First-principles data

* Mn4Fe3Ga2 (P-1): DFT (r2SCAN) V/N 13.4 Å^3/atom